DFT results

When the reaction OH* + phenol → OPh* + H2O on amorphous SiO2 with 4.1 OH per nm² (1.45 nm² cell, gas at 10 Pa) is calculated with transition-state theory on r2SCAN+rVV10 (remark: not checked against measurements; one patch of a glass that a learned potential made; the slab has a lower form), the activation energy from the local Arrhenius slope for gaseous product desorption at 250 °C is 0.47 eV, the log10 of the product desorption prefactor in s⁻¹ (250 °C) is 15.6 and the decadic logarithm of the rate constant for release of the gaseous product from the surface in s⁻¹ at 250 °C is 11.1.